Calculated properties

Formula & Case & Theory & Remark & BE(Ru 3d5/2) relative to the Fermi edge with single-line experimental calibration [eV] & E$_{B}$(Ru 3d5/2) − E$_{B}$(substrate Ru 3d5/2) [eV] & ΔBE_initial(Ru 3d5/2) vs. substrate peak [eV] & Final-state (screening) contribution to the Ru 3d5/2 binding energy shift from the substrate line [eV] \\
\hline
(0001) face of ruthenium with 25% of its hcp hollows filled by oxygen in a 2×2 superstructure & surface Ru atom (bonded to O and 9 Ru, and to C of the adsorbate; 1.1 Å below the adsorbate-free surface's top heavy atom; one of 2 alike) beside intact adsorbed CF, at a coverage of 0.99/nm² & r2SCAN ΔSCF on r2SCAN+rVV10 geometries & its lab check passed, but had no case like this; at best metastable, as a reacted form is lower & 280.11 & 0.12 & 0.14 & -0.02 \\